compound & space group & system & functional & remark & result \\
\hline
Si(110) covered with hydrogen except at the reacting site & - & band of the Ge-H stretch of GeH bonded to Ge and two Si (one mode per cell) at the reacting site after the step PH3(g) → PH2* + H* (at two bonded surface atoms (bare Ge and bare Ge)), cell area 1.3 nm² & r2SCAN+rVV10 & the product may have lower forms & band position (harmonic approximation) 2062 1/cm; anharmonic wavenumber ν̃_anh (Morse approximation) 1982 1/cm; harmonic frequency with H replaced by D 1468 1/cm \\
ordered Hf$_{0.5}$Zr$_{0.5}$O$_2$ & Pc, monoclinic & chromium at the hafnium position (Cr$_{Hf}$), polar orthorhombic phase, Hf and Zr in alternate (001) planes, charge +1, spin 1/2, about C1 symmetry, nucleus: Hf with 7 O at 2.09 to 2.26 Å, 3.55 Å from the atom with the most spin & r2SCAN on HSE06 geometries & may be spin-contaminated & net spin within the atom's Voronoi cell 0.004 electrons \\
nitrogen interstitial close to the amorphous HfO$_2$/amorphous InGaZn$_4$O$_7$ interface & - & 0.6 Å into the amorphous HfO2 from interface 2, bonded to 3 O at charge +5, bonded to 1 Hf + 1 In + 1 O + 1 Zn at charge -1 & hybrid DFT (HSE06) & one site in one model; its depth differs with its charge & net spin moment of the cell at charge +2 1 Bohr magnetons; shortest bond length of the N atom, to O, charge state +2 1.325 Å; IAO charge of the N atom, charge state +2 -0.02 e; largest local magnetic moment by Hirshfeld analysis, on N, charge state +2 0.56 Bohr magnetons \\
4H-SiC & P63mc & interstitial As, 4H polytype, neutral, 1 unpaired electron, 1e20 defects/cm³ & r2SCAN + T-matrix and Boltzmann transport & this method missed its lab check; leaves out scattering by the defect's spin or reorientation & in-plane (⊥ c) lattice thermal conductivity at 300 K 146 W/(m·K); κ$_L$ ∥ c at 300 K 133 W/(m·K) \\
Al(CH$_3$)F on the Al-terminated (110) surface of D0₂₃ ZrAl$_3$ & - & - & RPBE//rev-vdW-DF2 & the same calculation in rev-vdW-DF2 missed its lab check & formation energy relative to Al(s), CH$_4$(g), HF(g) and H$_2$(g) -1.42 eV \\
isolated Cd atom on a suspended pristine 1T-SnS$_2$ monolayer & - & - & HSE06+rVV10 on r2SCAN+rVV10 geometries & not checked against measurements; a lower state that displaces an atom of the sheet isn't counted & penetration barrier through the sheet from the most stable site 2.29 eV \\
Ti$_2$AlC & P6$_3$/mmc, hexagonal & Pd$_{i}$ diffusion & DFT (r2SCAN) & - & Bader charge of Pd in the lowest-energy configuration -2.95 e; Pd magnetic moment in the lowest-energy configuration 0 Bohr magnetons; relaxation volume Ω$_{rel}$ of the lowest-energy state 13.1 Å³; nearest palladium-aluminum separation in the lowest-energy state 2.29 Å; nearest palladium-titanium separation in the lowest-energy state 2.87 Å \\
interstitial H near the interface between nitrided SiO$_2$ and the (11$\bar{2}$0) face of 4H-SiC & - & 0.2 Å into the 4H-SiC from interface 1, bonded to 1 N at charge +1, bonded to 1 Si at charge -1 & HISS & one site in one model; a metastable level in HSE06; the same calculation in HSE06 missed its lab check & position of the 0/-1 charge transition level relative to the valence-band maximum of 4H-SiC 1.55 eV \\
the reaction MoOBr* → MoO* + Br* on Si-terminated Mo5Si3(110) & - & - & rev-vdW-DF2 & this method puts whole depositions too far uphill & energy of reaction with all species adsorbed separately 0.21 eV \\
adsorbed CHCHCCHC → adsorbed CHCHCCC + adsorbed H on η2-CuAl(001) with Al/Cu termination, lattice axes labelled so that b < c < a & - & - & optB88-vdW//rev-vdW-DF2 & the same calculation in rev-vdW-DF2 missed its lab check & activation barrier relative to the adsorbed reactant 1.47 eV \\
the gas-phase dissociative electron attachment e⁻ + ZrCpBr2 → ZrBr2 + Cp⁻ & - & - & CCSD(T)//ωB97X-D3(BJ) & not checked against measurements & minimum energy thermochemically required for the reaction at 0 K 3.13 eV \\
w-ZnO with 4.17% Se on the anion sublattice & - & Zn$_{48}$O$_{46}$Se$_2$ cell at zero stress, uniform ferroelectric switching through the h-BN-like structure & r2SCAN+rVV10 & - & average volume per cation in the transition-state structure 23.23 Å³; c/a at the transition state 1.331; calculated band gap (at the transition state) 1.14 eV \\
amorphous oxide with a metal composition of In:Ga:Zn = 1:3:6 & - & Ga atom (bonded to 4 O; to 5 O without the defect; 3.11 Å from the defect) at an O vacancy holding two H (charge +2; as one H on metal and a hydroxyl; the missing O was bonded to 3 In and 1 Zn; nearest metals In at 2.2 Å, In at 2.4 Å, Zn at 2.5 Å, In at 3.1 Å and In at 3.2 Å) & LAK on r2SCAN geometries & such values missed their lab check; a learned potential made the glass & ⁷¹Ga quadrupolar coupling constant C_Q -19.4 MHz \\
hydroxylated m-HfO$_2$($\bar{1}$11) with 2.3 terminal and 2.3 bridging OH groups per nm² & - & band of the Hf-O stretch of O bonded to Hf and Si (mixed with the skeletal bend at Si bonded to two C, N and O; one mode per cell) at the reacting site after the step O-H* + SiMe2(NMe2)2 → O-SiMe2(NMe2)* + HNMe2, cell area 1.3 nm² & r2SCAN+rVV10 & such values missed their lab check in r2SCAN+rVV10; the product may have lower forms; less sure, as it couples to atoms that were held & band position (harmonic approximation) 490 1/cm; harmonic frequency with H replaced by D 462 1/cm \\
rutile TiO$_2$ & - & zinc at the titanium position (Zn$_{Ti}$), μ$_{tot}$(q = 0) = 0 μB, μ$_{tot}$(q = -1) = 1 μB, q = -1 in a metastable atomic configuration & HISS & one charge is never the lowest (negative U); the carrier changes its orbital on the way; depends on the cell's size; such barriers missed their lab check, and real ones can be far lower & Marcus barrier for electron capture in charge state 0 0.01 eV \\
(101) surface of α-cristobalite SiO$_2$ with 4.9 F/nm² & - & ligand transfer F* + CF3COOH → CF3COO* + HF, which hands CF3COO to a top Si atom (originally bonded to 3 O and 1 F), 1.63 nm² surface cell & ωB97M-V//r2SCAN+rVV10 with a CCSD(T) cluster correction & r2SCAN+rVV10 missed its lab check on barriers & forward activation barrier starting from the adsorbed reactant 1.39 eV; relative energy of the transition state, with the separated reactants as zero 0.89 eV; backward barrier from the adsorbed product state 0.18 eV; maximum energy climb along the path through desorption, from any state to a later one 1.39 eV \\
zinc-blende CdTe & F$\bar{4}$3m, cubic & interstitial copper atom (Cu$_{i}$) & HSE06 + a hydrogenic model with r2SCAN's band mass & a lower state may be missing; spin-orbit coupling matters here, and is left out; less sure for a partly filled d or f shell; this method missed its lab check & (0/+1) CTL above the VBM 1.56 eV; (0/+1) CTL below the CBM 0.01 eV \\
Mo(CH$_2$CHCHCH$_2$)$_3$* → Mo(CH$_2$CHCHCH$_2$)$_2$* + CH$_2$CHCHCH$_2$* on Mo(110) & - & - & RPBE//rev-vdW-DF2 & this method puts whole depositions too far uphill & energy of reaction with all species adsorbed separately -0.56 eV \\
AlAs & F$\bar{4}$3m, cubic & As primary knock-on atom (PKA), primary knock-on atom with 4 bonds to Al, initial kinetic energy 46.9 eV, directed along [-0.08 -1 -0.75], 33° from head-on with a bonded neighbor, aimed 0.6 Å wide of the As atom 4.0 Å ahead, one 144-atom simulation at 0 K & r2SCAN molecular dynamics & - & E$_{kin}$ of the PKA at 675.47 fs 0.44 eV; E$_{kin}$ of the PKA at 1011.42 fs 0.32 eV; E$_{kin}$ of the PKA at 1517.87 fs 0.06 eV \\
GaAs(110) surface with every top-layer Ga capped by one OH and every top-layer As capped by one H & - & reaction O-H* + Ti(NMe2)4 → O-Ti(NMe2)3* + HNMe2 (first ligand exchange), 1.35 nm² surface cell & transition-state theory on ωB97M-V//r2SCAN+rVV10 & r2SCAN+rVV10 missed its lab check on barriers & log10 k$_{ads}$→TS (k in s⁻¹) at 100 °C 8.3; log10 k$_{ads}$→TS (k in s⁻¹) at 200 °C 9.2; log10 k$_{ads}$→TS (k in s⁻¹) at 300 °C 9.7; log10 k$_{ads}$→TS (k in s⁻¹) at 400 °C 10.1 \\
rock-salt MgO & - & gallium–titanium complex (Ga$_{Mg}$–Ti$_{Mg}$), charge -1, spin 1, about C2v symmetry, nucleus: O with 5 Mg at 2.05 to 2.15 Å and 1 Ga at 2.18 Å, 4.56 Å from the atom with the most spin, mean of 2 alike & DD-PBE0 on HSE06 geometries & - & a$_{iso}$(¹⁷O) 6.04 MHz; electron–nuclear dipolar coupling constant T for ¹⁷O (A∥ = A$_{iso}$ + 2T) 0.54 MHz; ¹⁷O C$_Q$ -0.76 MHz; net spin within the atom's Voronoi cell -0.008 electrons \\
Si vacancy with added 4 H near the interface of pseudomorphic Si0.5Ge0.5 on Si(001) & - & in the silicon, 3.4 Å away from interface 1 & DFT (r2SCAN) & one site in one model; not checked against measurements & E$_{pass}$ (vs. H$_2$ molecules, E$_F$ at Si$_{0.5}$Ge$_{0.5}$ midgap, exothermic if negative) -2.61 eV \\
amorphous InGaZnO$_4$ with 6.9 OH/nm² & - & band of the antisymmetric C-H stretch of CH3 bonded to C (mixed with the antisymmetric C-H stretch of CH2 bonded to C and Zn; 3 modes per cell) at the reacting site after the step O-H* + ZnEt2 → O-ZnEt* + C2H6, cell area 1.2 nm² & DFT-PBEsol & such values missed their lab check in r2SCAN+rVV10; one small patch, and a learned potential made the glass; the product may have lower forms & mean harmonic wavenumber weighted by IR intensity 2999 1/cm \\
gaseous Co(CO)(NO)(thf)⁻ & - & doublet, in loosely held pieces, anion of: carbonyl(nitrosyl)(tetrahydrofuran)cobalt & ωB97X-D3(BJ) & - & shortest Co–C distance 1.716 Å; Co–N separation 1.791 Å \\
the gas-phase reaction MoO2(acac)2 + C6H5OH → MoO2(OC6H5)(acac) + Hacac & - & second reactant: a molecular model of a phenolic hydroxyl; surface modeled: an oxidised carbon mask, or a resist; Hacac: acetylacetone (enol), acac: acetylacetonate & PBE0-D3(BJ) on a saddle from the learned potential OrbMol-v2 & not checked against measurements; DFT didn't confirm this saddle & electronic energy of the singlet transition state relative to the separated reactants -10.3 kJ mol⁻¹ \\
AlN & F-43m & cleavage on the (111) plane, cut between atomic planes 1.89 Å apart, with Al outermost on one side and N on the other & DFT (r2SCAN) & - & rigid decohesion energy at an opening of 1.4 Å 6.307 J/m2; rigid decohesion energy at an opening of 1.9 Å 7.480 J/m2; rigid decohesion energy at an opening of 2.6 Å 8.026 J/m2; rigid decohesion energy at an opening of 3.6 Å 8.183 J/m2 \\
ZrO$_2$ & Pca2$_1$, orthorhombic & polar orthorhombic structure with a > c > b, (110) plane sheared in the [001] direction, all other stresses relaxed to zero & DFT (r2SCAN) & past the peak, where the crystal may have given way & d(Zr–O) of the most stretched bond at shear strain γ = 8.3% 2.521 Å \\
0.25 ML O(hcp)/Ru(0001)-(2×2) & - & surface Ru atom (bonded to 9 Ru, and to P of the adsorbate; 1.1 Å below the adsorbate-free surface's top heavy atom) beside intact adsorbed PCl3, surface concentration Γ = 0.99 nm⁻² & RPBE ΔSCF on r2SCAN+rVV10 geometries & its lab check passed, but had no case like this; at best metastable, as a reacted form is lower & Ru 3d5/2 core-level binding energy relative to E$_F$ (calibrated against one experimental peak) 279.63 eV; ΔE$_B$(Ru 3d5/2) relative to the substrate line -0.37 eV \\
Zn-site-doped ZnO (P63mc, [Ti]/([Ti]+[Zn]) = 6.25%, N_Ti = 2.6×10²¹ cm⁻³) & - & q = 0 dopants in a periodic supercell, undoped-host r2SCAN lattice parameters, site symmetry C$_s$, scalar-relativistic & DFT (r2SCAN) & not checked against measurements; another form is close in energy, and other methods may prefer it & mean energy of the second-lowest majority-spin Ti d level in the conduction band above the valence band edge 3.48 eV; bottom of the second-lowest majority-spin Ti d level in the conduction band above the valence band edge 3.20 eV; upper edge of the second-lowest majority-spin Ti d resonance in the conduction band relative to the VBM 4.09 eV; filling of the second-lowest majority-spin Ti d level in the conduction band 0.0 %; Ti weight of the second-lowest majority-spin Ti d level in the CB 75 % \\
Sb on Ta's site in amorphous Cu50Ta50 & - & mean over sites & RPBE on r2SCAN geometries & the same calculation in r2SCAN missed its lab check; a learned potential made the glass; only 2 sites gave a value; sites were chosen for an easy hop of the host's atom & relative activation energy for vacancy hopping vs Ta (barrier difference less binding) -0.39 eV \\
an antiparallel bilayer of CdI2-type ZnBr2 on SnSe2 sliding from AbC AcB to AbC BaC stacking & - & sites lettered from the bottom, anions in capitals, strained to a common lattice & r2SCAN+rVV10 & not checked against measurements & cell parameter a 3.778 Å; SnSe$_2$ layer biaxial strain -0.98 %; biaxial strain of the CdI2-type ZnBr2 layer 1.46 %; change in the electrostatic potential step (top vacuum minus bottom vacuum) -11.0 mV; switchable vertical polarization in 2D (half the absolute difference in areal dipole density between the two states) 0.049 pC/m; interlayer adhesion energy in AbC AcB stacking 13.72 meV/Å^2 \\
ZnS(110) (B3 structure) with a partially dissociated H$_2$S layer (1:1 with surface Zn, one-third present as SH + H) & - & band of the antisymmetric S-H stretch of hydrogen-bonded SH2 bonded to Zn (one mode per cell) at the reacting site after the step S-H* + MoO2Cl2 → S-MoO2Cl* + HCl, cell area 1.2 nm² & rev-vdW-DF2 & not checked against measurements; the product may have lower forms & IR intensity per cell from the dynamic dipole normal to the surface 13 km/mol \\